Formula	Case	Method	Remark	Result
gas-phase dissociative ionization e⁻ + InEt → In + C2H5⁺ + 2 e⁻	-	PBE0-D3(BJ)//ωB97X-D3(BJ)	not checked against measurements	thermochemical reaction threshold ΔE(0 K) 10.02 eV
amorphous InGaZnO4 with 6.9 OH per nm²	surface Ga atom (bonded to 4 O, and to N of the adsorbate; 0.9 Å below the adsorbate-free surface's top heavy atom) beside intact adsorbed SiH(NMe2)3, coverage 0.86 per nm²	r2SCAN ΔSCF on r2SCAN+rVV10 geometries	its lab check passed, but had no case like this; one small patch, and a learned potential made the glass; the surface is metastable, as it has a lower form; its calibration, in a metal, may not carry over; at best metastable, as a reacted form is lower	EB(Ga 2p3/2) (adsorbate-free surface E_vac = 0, calibrated to one experimental line) 1121.90 eV